| formula | space group | case | theory | strain energy Es [meV per atom] | mean in-plane stress σ∥ (positive = tensile) [GPa] |
|---|---|---|---|---|---|
| Mg₂Hg₃Se₃Te₂ | #160 | +1.5% (0001) biaxial strain | HSE06 | 3.401 | 1.169 |